DFT results

Within r2SCAN ΔSCF, a Hf atom (bonded to 5 O at 1.97 to 2.29 Å and 1 N at 2.75 Å; bonded to the added N; 2.7 Å into the monoclinic HfO2(001) from the electrode's outer plane) at interstitial N (0.4 Å outside the electrode's outer plane) in a stack of monoclinic HfO2(001) sandwiched between Ti3AlC(001) electrodes (remark: atoms' shifts narrowly missed their lab check; one small model of the interface; the stack's own moments are left out; a final state screened by an electron from the metal, up to 1 eV under the poorly screened one; the oxide's binding energies are probably too high) is found to have an offset of the solid's Fermi-referenced Hf 4f binding energy from the vacuum-referenced Hf 4f ionization energy of gaseous HfF4 of -8.86 eV.
Within LAK ΔSCF on r2SCAN geometries, a Hf atom (bonded to 5 O at 2.05 to 2.17 Å and 1 W at 3.32 Å; 2.7 Å into the amorphous HfO2 from the electrode's outer plane) in a stack of amorphous HfO2 between W(110) electrodes (remark: atoms' shifts narrowly missed their lab check; one small model of the interface; the stack has a lower, rebuilt form; a final state screened by an electron from the metal, up to 1 eV under the poorly screened one; the oxide's binding energies are probably too high) is found to have an offset of the solid's Fermi-referenced Hf 4f binding energy from the vacuum-referenced Hf 4f ionization energy of gaseous HfF4 of -8.97 eV.
The mean line of the regular Hf atoms 3 to 5.5 Å from the metal in the amorphous HfO2 in a stack of a-HfO2 with Pt(111) top and bottom electrodes was studied in PBEsol ΔSCF on r2SCAN geometries (remark: one small model of the interface; the stack has a lower, rebuilt form; the oxide's binding energies are probably too high), where its offset of the solid's Fermi-referenced Hf 4f binding energy from the vacuum-referenced Hf 4f ionization energy of gaseous HfF4 equals -9.24 eV.
Within HSE06 ΔSCF, the mean line of the regular Hf atoms inside the amorphous HfO2 in a stack of HfO2 on InP(001) with In termination (remark: one small model of the interface) is found to have a Hf 4f core-level shift vs. HfF4 gas (solid BE from the InP VBM, gas BE from the vacuum level) of -9.93 eV.
A Hf atom (bonded to 6 O at 2.07 to 2.48 Å and 1 C at 2.12 Å; bonded to the added C; 2.8 Å into the orthorhombic Hf0.5Zr0.5O2 from the electrode's outer plane that the polarization points towards) at C on O's site (1.4 Å outside the electrode's outer plane that the polarization points towards) in a stack of orthorhombic Hf0.5Zr0.5O2 between TiN(111) electrodes with 5.6 more O per nm² was studied in PBEsol ΔSCF on r2SCAN geometries (remark: atoms' shifts narrowly missed their lab check; one small model of the interface; the oxide has a head-to-head domain wall; a final state screened by an electron from the metal, up to 1 eV under the poorly screened one; the oxide's binding energies are probably too high), where its offset of the solid's Fermi-referenced Hf 4f binding energy from the vacuum-referenced Hf 4f ionization energy of gaseous HfF4 equals -8.87 eV.
A Hf atom (bonded to 7 O at 2.02 to 2.54 Å; 3.4 Å into the amorphous HfO2 from the electrode's outer plane) in a stack of amorphous HfO2 between TiN(001) electrodes with 5.2 more O per nm² was studied in PBEsol ΔSCF on r2SCAN geometries (remark: atoms' shifts narrowly missed their lab check; one small model of the interface; the stack has a lower, rebuilt form; the oxide's binding energies are probably too high), where its offset of the solid's Fermi-referenced Hf 4f binding energy from the vacuum-referenced Hf 4f ionization energy of gaseous HfF4 equals -8.74 eV.
The mean line of the regular Hf atoms inside the amorphous Hf0.5Zr0.5O2 in a stack of amorphous Hf0.5Zr0.5O2/amorphous SiO2 heterostructure was studied in PBEsol ΔSCF on HSE06 geometries (remark: one small model of the interface), where its Hf 4f core-level shift vs. HfF4 gas (solid BE from the a-Hf0.5Zr0.5O2 VBM, gas BE from the vacuum level) equals -10.43 eV.
A Hf atom (bonded to 6 O at 2.05 to 2.20 Å and 1 Mo at 3.52 Å; 2.7 Å into the monoclinic HfO2(010) from the electrode's outer plane) in a stack of Mo(110)/m-HfO2(010)/Mo(110) MIM structure with 5.6 added oxygen atoms per nm² was studied in r2SCAN ΔSCF (remark: atoms' shifts narrowly missed their lab check; one small model of the interface; a final state screened by an electron from the metal, up to 1 eV under the poorly screened one; the oxide's binding energies are probably too high), where its offset of the solid's Fermi-referenced Hf 4f binding energy from the vacuum-referenced Hf 4f ionization energy of gaseous HfF4 equals -8.85 eV.
The mean line of the regular Hf atoms inside the amorphous HfO2 in a stack of Si(001)-supported HfO2/SiO2 containing Al dopants was studied in PBEsol ΔSCF on HSE06 geometries (remark: one small model of the interface), where its difference of the Hf 4f binding energy from that of gaseous HfF4 (the solid's counted from the valence band maximum of Si, and the gas's from the vacuum level) equals -7.60 eV.
Within LAK ΔSCF on r2SCAN geometries, a Hf atom (bonded to 6 O at 2.01 to 2.15 Å; 3.1 Å into the orthorhombic Hf0.5Zr0.5O2 from the electrode's outer plane that the polarization points away from) in a stack of orthorhombic Hf0.5Zr0.5O2 between W(001) electrodes with 6.0 more O per nm² (remark: atoms' shifts narrowly missed their lab check; one small model of the interface; the stack has a lower, rebuilt form; the oxide's binding energies are probably too high) is found to have an offset of the solid's Fermi-referenced Hf 4f binding energy from the vacuum-referenced Hf 4f ionization energy of gaseous HfF4 of -8.46 eV.
Within PBEsol ΔSCF on r2SCAN geometries, a Hf atom (bonded to 4 O at 2.04 to 2.27 Å and 1 N at 2.27 Å; 2.4 Å into the monoclinic HfO2(001) from the electrode's outer plane) in a stack of monoclinic HfO2(001) between TaN(001) electrodes (remark: atoms' shifts narrowly missed their lab check; one small model of the interface; the stack has a lower, rebuilt form; a final state screened by an electron from the metal, up to 1 eV under the poorly screened one; the oxide's binding energies are probably too high) is found to have an offset of the solid's Fermi-referenced Hf 4f binding energy from the vacuum-referenced Hf 4f ionization energy of gaseous HfF4 of -8.34 eV.
The mean line of the regular Hf atoms 3 to 5.5 Å from the metal in the amorphous HfO2 in a stack of a-HfO2 with Ru(0001) top and bottom electrodes was studied in PBEsol ΔSCF on r2SCAN geometries (remark: one small model of the interface; the stack has a lower, rebuilt form; the oxide's binding energies are probably too high), where its offset of the solid's Fermi-referenced Hf 4f binding energy from the vacuum-referenced Hf 4f ionization energy of gaseous HfF4 equals -8.83 eV.